Calculated properties

When the (100) face of GaS (Pnnm) (10.4-Å-thick slab) is calculated with r2SCAN+D3(BJ), the conduction band minimum below the vacuum level is 4.01 eV. We ran HSE06 on the (100) face of SrTcO₃ (C2/m) (6.1-Å-thick slab) and found that its conduction band minimum below the vacuum level is 1.99 eV. When the (100) face of RbNaSe (P4/nmm) (7.2-Å-thick slab) is calculated with HSEsol, the conduction band minimum below the vacuum level is 2.00 eV. When an atomically thin sheet of Zr₂Se₃Te is calculated with r2SCAN+rVV10, the conduction band minimum below the vacuum level is 5.03 eV. We ran HISS on the (101̄0) face of NiPbF₆ (R3̄) (4.5-Å-thick slab) and found that its conduction band minimum below the vacuum level is 6.21 eV. We ran HSE06 on the (11-20) surface of InGaF6 (R-3) (7.8 Å film) and found that its conduction band minimum below the vacuum level is 5.73 eV. When the (010) face of MgZn₄Se₄Te (Imm2) (4.1-Å-thick slab) is calculated with LDA, the conduction band minimum below the vacuum level is 3.49 eV. When the (010) face of SbGaS₂Te (Cc) (18.6-Å-thick slab) is calculated with N12, the conduction band minimum below the vacuum level is 4.07 eV. When the (010) face of MgCdS₂ (Pmmn) (15.9-Å-thick slab) is calculated with WC, the conduction band minimum below the vacuum level is 3.99 eV. We ran r²SCAN on the (100) face of Y₄ScSb₅ (I4/m) (4.8-Å-thick slab) and found that its conduction band minimum below the vacuum level is 3.92 eV. We ran GAM on the (100) face of Ga₂Al₃As₃Sb₂ (I4̄m2) (6.2-Å-thick slab) and found that its conduction band minimum below the vacuum level is 4.55 eV. We ran optB88-vdW on the (010) surface of SrYAuSe3 (P21/m) (6.1 Å film) and found that its conduction band minimum below the vacuum level is 3.71 eV. We ran sX-LDA on a film, in (110) orientation, of AgBSe₂ (thickness ≈ 8 Å, indices referred to the ordered cell) and found that its conduction band minimum below the vacuum level is 3.84 eV. When the (001) face of Na₂Li₂HfO₄ (C2/m) (18.4-Å-thick slab) is calculated with r²SCAN (remark: doubtful: two programs disagree under PBEsol), the conduction band minimum below the vacuum level is 0.77 eV. We ran GGA-PBEsol on a neutral Te-on-Ti antisite (Te_Ti) in a sheet of TiGeTe₄ (36 atoms/cell) (remark: doubtful) and found that its conduction band minimum below the vacuum level is 4.04 eV. When the (110) face of SrCaMgP₂ (Cmc2₁) (8.2-Å-thick slab) is calculated with r2SCAN+D3(BJ), the conduction band minimum below the vacuum level is 1.89 eV.